Within PET-OMat (a learned potential that was trained on PBE), at its own relaxed structure and not DFT's, L12 PdAu3 in Pm-3m is found to have a volume of 17.2 Å3/atom.